DFT results

DFT (r2SCAN) run on NiRuGaAl (Pmmm) finished: N(E_F) = 0.24 per eV per atom